* orthorhombic gadolinium gallium oxide Gd3GaO6 in #36: HSE06 calculated bandgap 5.28 eV